Computed values

Compound	Symmetry	System	Functional	Remark	Result
nickel monoaluminide	Pm3̄m, No. 221	vacancy-mediated migration of Mn, substitutional on the Al site, paired with V_Al	DFT (r2SCAN)	-	Bader charge on Mn in the most stable configuration 0.56 e; m_Mn, lowest-energy state 3.73 Bohr magnetons; defect relaxation volume in the ground state -5.5 Å^3; d_min(Mn-Ni) in the lowest-energy configuration 2.51 angstrom; d_min(Mn-Al) in the lowest-energy configuration 2.76 angstrom
first reaction intermediate formed when HF breaks the Ge-O bond of Ge(OGeH₃)(OH)₂-OGeH₃ (a model cluster for GeO₂) in water	-	3 further explicit waters, etchant at 1 mol/L, associative path; at this point: adduct	ωB97M-V/SMD//B3LYP-D4	-	Wiberg bond order (WBO) of the germanium–oxygen bond to the leaving group 0.56; partial charge on the central Ge from IAO population analysis 1.74 e; IAO charge on the leaving O -0.89 e; Ge–F Wiberg index for the newly created bond 0.45
adsorbed F atom on amorphous HfO₂ (6.7 OH/nm²)	-	at an adsorbate coverage of 0.84 per square nanometre	ωB97M-V//r²SCAN+rVV10	not checked against measurements; one small patch, and a learned potential made the glass	E_ads (negative for stable adsorption) -2.52 eV; adsorption energy relative to ½ F₂ -1.70 eV
the reaction cyclo[CH2CH2CH2CHCH]* → cyclo[CH2CH2CHCHCH]* + H* on Si-terminated IrSi(011) (axes b < a < c)	-	-	r²SCAN+rVV10//rev-vdW-DF2	the same calculation in rev-vdW-DF2 missed its lab check	activation energy (Ea) relative to the adsorbed reactant state 0.74 eV; ETS − E(gas-phase reactant) -0.71 eV
Cu	Fm-3m	Al-C pair (Al on Cu's site and interstitial C), 108-site supercell, 3.20 Å apart, sharing 3 host neighbours, C beside 6 Cu	PBEsol on rescaled r²SCAN geometries	not checked against measurements	binding energy Eb (positive values indicate an attractive interaction) -0.035 eV
beta-Ga2O3	C2/m	Fe on Ga's site, octahedral Ga site, charge +2, 3 unpaired electrons, no free-carrier scattering, 1e20 defects/cm³	r²SCAN + T-matrix and Boltzmann transport	this method missed its lab check on dopants that give free carriers; leaves out scattering by the defect's spin or reorientation; the change in the bonds probably reaches beyond the atoms calculated	average inverse relaxation time for phonon-defect scattering at 1.5 THz (mass term only) 0.017 ns⁻¹; average inverse relaxation time for phonon-defect scattering at 2 THz (mass term only) 0.061 ns⁻¹; average inverse relaxation time for phonon-defect scattering at 3 THz (mass term only) 0.30 ns⁻¹; average inverse relaxation time for phonon-defect scattering at 4 THz (mass term only) 2.4 ns⁻¹; average inverse relaxation time for phonon-defect scattering at 6 THz (mass term only) 4.6 ns⁻¹
breakup of the free negative ion SiOBr₂⁻ into SiBr₂ and O⁻ fragments	-	-	ωB97M-V//ωB97X-D3(BJ)	not checked against measurements	dissociation energy at 0 K 5.83 eV
gas-phase ion-pair formation e⁻ + SnCl3(NEtMe) → SnCl2(NEtMe)⁺ + Cl⁻ + e⁻	-	-	PBE0-D3(BJ)//ωB97X-D3(BJ)	not checked against measurements	thermochemical threshold Eth(0 K) 7.59 eV